Simulation summary

## BeMn2O3 (No. 44)
DFT (PBEsol) results
remark: not the ground state
atomic volume: 11 Å3/atom

## Zn3CdSSe2Te (P1)
PET-MAD-S 1.6 (machine-learned potential) results
atomic volume: 25 Å3/atom

## CdZn4SSe4 (No. 160)
HSE12s results
atomic volume: 24 Å3/atom

## Ga3Al2N4P (No. 160), -1% biaxial strain in the (10-10) plane
HSE12 results
atomic volume: 12 Å3/atom

## Y2SSe2 (Immm), +3% biaxial strain in the (100) plane
DFT (r2SCAN) results
atomic volume: 29 Å3/atom

## Zn4As2IBr (No. 82)
DFT (r2SCAN) results
atomic volume: 26 Å3/atom

## LaHTeSe (No. 6)
rVV10 results
atomic volume: 28 Å3/atom

## SrAgSn (No. 194)
SOGGA results
atomic volume: 26 Å3/atom